r²SCAN run on MnZrGeN3 (P4/nmm) finished: largest atomic magnetic moment = 3.31 Bohr magnetons, saturation magnetisation μ_0M_s = 0.00 T, absolute DOS spin polarization at E_F = 0.00 %, E(lowest non-FM order) − E(FM) = -7 meV per magnetic atom
r²SCAN run on YFeC (Pnma) (remark: the magnetic order is undecided) finished: largest atomic magnetic moment = 1.20 Bohr magnetons, saturation magnetisation μ_0M_s = 0.00 T, absolute DOS spin polarization at E_F = 0.00 %, E(lowest non-FM order) − E(FM) = -2.3 meV per magnetic atom
r2SCAN+U run on Cu6B12O25 (C2) finished: largest atomic magnetic moment = 1.27 Bohr magnetons, saturation magnetisation μ_0M_s = 0.00 T, E(lowest non-FM order) − E(FM) = -3 meV per magnetic atom
r2SCAN+rVV10 run on Mn2SiSe4 (Pnma) finished: largest atomic magnetic moment = 4.39 Bohr magnetons, saturation magnetisation μ_0M_s = 0.00 T, E(lowest non-FM order) − E(FM) = -63.1 meV per magnetic atom
r²SCAN run on Ba2MnAlN3 (P-1) finished: largest atomic magnetic moment = 3.55 Bohr magnetons, saturation magnetisation μ_0M_s = 0.00 T, E(lowest non-FM order) − E(FM) = -173 meV per magnetic atom
r2SCAN+rVV10 run on SnNbSe4 (P312) (remark: the magnetic order is undecided) finished: largest atomic magnetic moment = 0.53 Bohr magnetons, saturation magnetisation μ_0M_s = 0.07 T, absolute DOS spin polarization at E_F = 52 %, E(lowest non-FM order) − E(FM) = 0.0 meV per magnetic atom
r²SCAN run on Hf3Cr2GaN (Fd-3m) finished: largest atomic magnetic moment = 3.00 Bohr magnetons, saturation magnetisation μ_0M_s = 0.00 T, absolute DOS spin polarization at E_F = 0.00 %, E(lowest non-FM order) − E(FM) = -148 meV per magnetic atom
r2SCAN+U run on CaTiP2O6 (P312) finished: largest atomic magnetic moment = 1.38 Bohr magnetons, saturation magnetisation μ_0M_s = 0.00 T, E(lowest non-FM order) − E(FM) = -3 meV per magnetic atom